Calculations on ordered Al0.5Ga0.5Te (Cm) (-1.5% (001) biaxial strain) with rVV10 yield a hole effective mass m_h* harmonically averaged over directions of 0.214 mₑ, a strain energy E_s of 3.507 meV per atom and a mean biaxial stress (tension positive) of -1.203 GPa.